| Crystal | Symmetry | System | Theory | Remark | Result |
|---|---|---|---|---|---|
| ZnCuLaMg | F-43m | neutral zinc antisite on the magnesium site (ZnMg), 32-atom supercell | DFT (r2SCAN) | - | D(E) averaged from about 0.4 eV below to about 0.4 eV above EF 0.529 states/eV per atom |
| Zr2CoNiSb2 | Fdd2 | Rh substituting for Co, 1 in 4 | DFT-PBEsol | - | D(E) averaged from about 0.4 eV below to about 0.4 eV above EF 0.478 states/eV per atom |
| rock salt CrN | Fm-3m | hafnium substitutional on chromium (HfCr), Hf doping level: 6.25% | DFT (r2SCAN) | not the ground state | D(E) averaged from about 0.4 eV below to about 0.4 eV above EF 0.223 states/eV per atom; spin polarisation near the Fermi level 54.49 %; cell spin magnetic moment 44.4 μ_B; maximum local spin moment 2.631 μ_B |
| ZnNi5Sc4 | P4/mmm | - | hybrid DFT (HSE06) | - | D(E) averaged from about 0.4 eV below to about 0.4 eV above EF 0.456 states/eV per atom |
| Nb2Ta3Hf2C7 | I4mm | - | rev-vdW-DF2 | - | D(E) averaged from about 0.4 eV below to about 0.4 eV above EF 0.301 states/eV per atom |
| SrTiPt2Al | I-4m2 | neutral Al vacancy, 25-atom cell | DFT-PBEsol | - | D(E) averaged from about 0.4 eV below to about 0.4 eV above EF 0.885 states/eV per atom |
| GaAu4La2Si3 | P-4m2 | neutral gold vacancy (VAu) (site 3 of 3), 30-atom supercell | optB86b-vdW | - | D(E) averaged from about 0.4 eV below to about 0.4 eV above EF 0.411 states/eV per atom |
| Al9CuAgTi | P4mm | neutral silver antisite on the aluminum site (AgAl) (next to 8 Al and 4 Ti), 24-atom supercell | DFT-PBEsol | - | D(E) averaged from about 0.4 eV below to about 0.4 eV above EF 0.443 states/eV per atom |
| Bi2SnIn2 | C2/m | aluminum substitutional on tin (AlSn), Al doping level: 12.5% | DFT (r2SCAN) | doubtful | D(E) averaged from about 0.4 eV below to about 0.4 eV above EF 0.371 states/eV per atom |
| AlHf3N | Cmcm | calcium substitutional on hafnium (CaHf) (14-fold site), Ca doping level: 8.33% | HSE12s | - | D(E) averaged from about 0.4 eV below to about 0.4 eV above EF 0.396 states/eV per atom |
| Sc4AsSe3 | Cmmm | - | rMS-RPBEl | - | D(E) averaged from about 0.4 eV below to about 0.4 eV above EF 0.499 states/eV per atom |
| Ga3Zn3Hf | R-3m | - | DFT (r2SCAN) | - | D(E) averaged from about 0.4 eV below to about 0.4 eV above EF 0.263 states/eV per atom; G_VRH 51.73 GPa; Young's modulus E in the Hill approximation 129.7 GPa; elastic modulus C11 189.0 GPa; elastic modulus C12 57.08 GPa; elastic modulus C13 38.33 GPa |
| InSnSb | F-43m | - | HSEsol | doubtful | D(E) averaged from about 0.4 eV below to about 0.4 eV above EF 0.250 states/eV per atom |
| B7N5P2 | R3m | silicon substitutional on phosphorus (SiP) (site 2 of 2), Si doping level: 25% | GFN1-xTB (tight binding) | - | D(E) averaged from about 0.4 eV below to about 0.4 eV above EF 0.038 states/eV per atom |
| ordered Hf0.5Ti0.5VGe | I4mm | magnesium substitutional on titanium (Mg(Ti)), substituted fraction x = 1/5 | DFT-PBEsol | - | D(E) averaged from about 0.4 eV below to about 0.4 eV above EF 0.620 states/eV per atom |
| Cu3AsS4 | P-43m | neutral chlorine in an interstitial position (Cl(i)), 32-atom supercell | BEEF-vdW | - | D(E) averaged from about 0.4 eV below to about 0.4 eV above EF 0.341 states/eV per atom |
| Co2Rh3Ir3Zr8 | Cm | - | DFT-PBEsol | - | D(E) averaged from about 0.4 eV below to about 0.4 eV above EF 0.660 states/eV per atom; largest normal-mode wavenumber at the simulation cell's Brillouin-zone center 233.2 cm⁻¹; E_mix (ref. Zr4Rh3Co and Zr4Ir3Co, both Pm) -9.107 meV per atom |
| Ru2B3C | Fmm2 | - | DFT-PBEsol | - | D(E) averaged from about 0.4 eV below to about 0.4 eV above EF 0.442 states/eV per atom; largest normal-mode wavenumber at the simulation cell's Brillouin-zone center 821.2 cm⁻¹ |
| Cr3C2 | Cmcm | molybdenum substitutional on chromium (MoCr) (site 2 of 2), substituted fraction x = 1/18 | DFT (LDA) | - | D(E) averaged from about 0.4 eV below to about 0.4 eV above EF 0.774 states/eV per atom |
| TiZr2Hf4N7 | R3m | - | HSE12s | - | D(E) averaged from about 0.4 eV below to about 0.4 eV above EF 0.286 states/eV per atom |
| AgMgCa4 | P4/mmm | gold substitutional on silver (AuAg), substituted fraction x = 1/4 | DFT-PBEsol | - | D(E) averaged from about 0.4 eV below to about 0.4 eV above EF 0.894 states/eV per atom |
| Mg3Ba2Si4 | C2/m | aluminum substitutional on magnesium (AlMg) (site 2 of 3), Al doping level: 16.7% | MS0 | - | D(E) averaged from about 0.4 eV below to about 0.4 eV above EF 0.273 states/eV per atom |
| In2Pt8P | Cmmm | - | optB88-vdW | - | D(E) averaged from about 0.4 eV below to about 0.4 eV above EF 0.463 states/eV per atom |
| Pt9Ti2Ge | P4/mmm | neutral titanium antisite on the platinum site (TiPt) (site 2 of 4), 24-atom supercell | DFT (r2SCAN) | - | D(E) averaged from about 0.4 eV below to about 0.4 eV above EF 0.599 states/eV per atom |
| Al6AuPd5 | P2/m | - | hybrid DFT (HSE06) | - | D(E) averaged from about 0.4 eV below to about 0.4 eV above EF 0.220 states/eV per atom |
| Fe2Sr2OS2F2 | I4/mmm | neutral oxygen interstitial (O(i)), 36-atom supercell | DFT-PBEsol | - | D(E) averaged from about 0.4 eV below to about 0.4 eV above EF 0.409 states/eV per atom; spin polarisation near the Fermi level -18.79 %; maximum local spin moment 2.985 μ_B |
| BiNiBa2O6 | Fm-3m | manganese substitutional on nickel (MnNi), substituted fraction x = 1/4 | DFT (r2SCAN) | - | D(E) averaged from about 0.4 eV below to about 0.4 eV above EF 0.147 states/eV per atom; spin polarisation near the Fermi level 0.49 %; cell spin magnetic moment 2.949 μ_B; maximum local spin moment 2.749 μ_B |
| Cu4Y3Si2 | C2/m | neutral yttrium vacancy (VY) (site 1 of 2), 27-atom supercell | DFT-PBEsol | - | D(E) averaged from about 0.4 eV below to about 0.4 eV above EF 0.548 states/eV per atom |
| Sn2NiLa6 | Fm-3m | copper substitutional on nickel (CuNi), substituted fraction x = 1/4 | DFT-PBEsol | - | D(E) averaged from about 0.4 eV below to about 0.4 eV above EF 1.011 states/eV per atom |
| VTiHfSi2Ge | Pmmn | - | hybrid DFT (HSE06) | - | D(E) averaged from about 0.4 eV below to about 0.4 eV above EF 0.452 states/eV per atom; largest normal-mode wavenumber at the simulation cell's Brillouin-zone center 385.5 cm⁻¹ |
| Nb3Au | Pm-3n | Sb substituting for Nb, 8.33% Sb | WC | - | D(E) averaged from about 0.4 eV below to about 0.4 eV above EF 0.965 states/eV per atom |
| InAgBa4 | P4/mmm | lead substitutional on silver (PbAg), substituted fraction x = 1/4 | DFT-PBEsol | - | D(E) averaged from about 0.4 eV below to about 0.4 eV above EF 0.935 states/eV per atom |